DFT results

With optB88-vdW on rev-vdW-DF2 geometries, we obtain for an ordered monolayer of C6H6O (R-OH → RO* + ½ H2, R = phenyl) on (110) face of bare tungsten (remark: this kind of calculation missed its lab check; at one density or more, a ring has leant over, and binds through its carbons) an optimal packing density among 3.54, 4.04 and 4.72 (lowest energy per molecule) of 4.04 molecules/nm².

With r2SCAN+rVV10 on rev-vdW-DF2 geometries, we obtain for an ordered monolayer of the thiol C6H6S (R-SH → RS* + ½ H2, R = phenyl) on clean RuAl(110) surface (remark: this kind of calculation missed its lab check; r2SCAN+rVV10's magnetism here may be an artefact; at one density or more, a ring has leant over, and binds through its carbons) a packing density with the lower energy per molecule (3.19 vs. 3.99) of 3.19 molecules/nm².

With optB88-vdW on rev-vdW-DF2 geometries, we obtain for an ordered monolayer of the thiol C18H38S (R-SH → RS* + H*, R = octadecyl, H* on a surface anion) on bare (0001) surface of α-Al2O3 (remark: this kind of calculation missed its lab check) an optimal packing density among 2.56, 3.41 and 5.11 (lowest energy per molecule) of 3.41 molecules/nm².

Calculations on an ordered monolayer of the carboxylic acid C8H8O2 (R-COOH → RCOO* + H*, R = benzyl, H* on a surface anion) on bare monoclinic ZrO2(-111) with optB88-vdW on rev-vdW-DF2 geometries (remark: this kind of calculation missed its lab check) yield a packing density with the lower energy per molecule (2.25 vs. 4.51) of 2.25 molecules/nm².

With r2SCAN+rVV10 on rev-vdW-DF2 geometries, we obtain for an ordered monolayer of the sulfonic acid C6H6O3S (R-SO3H → RSO3* + H*, R = phenyl, H* on a surface anion) on bare tetragonal SrTiO3(001), TiO2-ended (remark: this kind of calculation missed its lab check) an optimal packing density among 2.2, 3.3 and 4.95 (lowest energy per molecule) of 2.20 molecules/nm².

With optB88-vdW on rev-vdW-DF2 geometries, we obtain for an ordered monolayer of the phosphonic acid C8H19O3P (R-PO(OH)2 → RPO3H* + H*, R = octyl, H* on a surface anion) on clean GaN(10-10) surface (remark: this kind of calculation missed its lab check; at one density or more, protons moved, so the layer isn't quite the equation's product) an optimal packing density among 2.43, 3.04 and 4.06 (lowest energy per molecule) of 3.04 molecules/nm².